| crystal | symmetry | case | method | remark | result |
|---|---|---|---|---|---|
| free pair of neutral lithium and chlorine atoms | - | energetically most favorable electronic state identified | scalar-relativistic r2SCAN | - | energy of the next electron configuration found above the lowest (0.05 Å apart) 0.63 eV; energy of the next electron configuration found above the lowest (0.07 Å apart) 0.38 eV; energy of the next electron configuration found above the lowest (0.1 Å apart) 0.39 eV; energy of the next electron configuration found above the lowest (0.125 Å apart) 0.87 eV; energy of the next electron configuration found above the lowest (0.2 Å apart) 1 eV |
| HfRuP | P-62m | after r2SCAN structural relaxation | DFT (r2SCAN) | - | ballistic conductance per area (across the (0001) plane) 0.723 ×10¹⁵ S/m²; ballistic conductance per area (across the (10-10) plane) 0.279 ×10¹⁵ S/m²; ballistic conductance per area (across the (11-20) plane) 0.279 ×10¹⁵ S/m²; ballistic conductance per area (across the (10-11) plane) 0.631 ×10¹⁵ S/m² |
| the reaction Si2H6* → SiH3SiH2* + H* on Si-terminated CoSi2(111) precovered with 5.4 SiCl per nm² | - | 1.12 nm² cell | RPBE//rev-vdW-DF2 | the reactant is unbound in this method, so this means little | activation barrier from the adsorbed reactant 0.96 eV |
| bare TiN(100) slab | - | reaction C4H9S* → C4H9* + S* at a full inhibitor layer of butanethiol (bound by BuSH → C4H9S* + ½ H2; 5.6 per nm²), simulation cell cross-section 1.78 nm² | RPBE//r2SCAN+rVV10 | r2SCAN+rVV10 missed its lab check on layers' densities and losses; the products may lie far above their lowest places | reaction energy (to the adsorbed products) 2.68 eV |
| free pair of neutral helium and rubidium atoms | - | lowest potential curve found, separated-atom asymptote set to zero | scalar-relativistic CCSD(T) | not checked against measurements | interaction energy (0.3 Å apart) 657.3 eV; interaction energy (0.35 Å apart) 475.1 eV; interaction energy (0.4 Å apart) 354.4 eV; interaction energy (0.45 Å apart) 267.9 eV; interaction energy (0.5 Å apart) 204.2 eV; interaction energy (0.6 Å apart) 122.1 eV |
| reaction TiCl4(g) + 52/9 [Al(CH3)2Cl]2(g) + 13/2 H2(g) → Al3Ti(s) + 13/9 Al(CH3)3(g) + 52/9 Al(CH3)Cl2(g) + 4/3 AlCl3(g) + 13 CH4(g) | - | - | r2SCAN+rVV10//rev-vdW-DF2 | this method missed its lab check, putting depositions too far uphill | electronic reaction energy -0.97 eV; reaction free energy with each gas at 1 bar (200 °C) -5.62 eV; reaction free energy with each gas at 1 bar (300 °C) -6.71 eV; reaction free energy with each gas at 1 bar (400 °C) -7.75 eV |
| rearranged NiOCl⁺ → NiO⁺ + Cl (gas phase) | - | - | ωB97M-V//ωB97X-D3(BJ) | not checked against measurements; unsure, as CCSD(T) disagrees; spin-contaminated; lacks the spin-orbit correction | dissociation energy at 0 K 2.30 eV |
| one added water molecule (whole or as two hydroxyls) in amorphous In-Zn oxide (In:Zn = 2:1) | - | at a site beside a void where it rests at charge 0 as two hydroxyls, with O bonded to Zn at 1.99 Å, In at 2.29 Å, In at 2.33 Å, and O bonded to Zn at 1.94 Å, Zn at 2.06 Å, In at 2.37 Å | DD-PBE0 | a learned potential made the glass; not checked against measurements, and a related check on crystals missed; one site in one model; includes a lasting rearrangement of the glass | energy as two hydroxyls less that as the whole molecule -0.84 eV |